First-principles data

When LiTlRuCl6 (space group P312) is calculated with r2SCAN+rVV10, the volume is 25.7 Å³/atom.
We ran r²SCAN on YPd3Ga2 (space group P6/mmm) and found that its electrons per atom (filled shells, Ga 4p) is 2.2 and its band centre from the Fermi level (filled shells, Ga 4p) is -3.60 eV.